| crystal | space group | case | functional | result |
|---|---|---|---|---|
| F | Fmmm | at 4 GPa | LDA | hole effective mass (harmonic mean over directions) 1.253 mₑ |
| Zr4NbC4 | I4/m | - | PBEsol | atomic volume 13.7 A^3/atom |
| Li2CdSTe | P3m1 | - | PET-OMat-S (machine-learned potential) | atomic volume 22.8 A^3/atom |
| InB2P2Sb | P3m1 | - | PET-OMAD-S (machine-learned potential) | ΔEf 0.21 eV atom⁻¹ |